formula  method  remark  valence band offset (bottom layer relative to the top layer) [eV]
WSSe/WTeSe heterobilayer  r2SCAN+rVV10 with HSE06 band edges  this method failed a lab check: barrier for holes  -0.157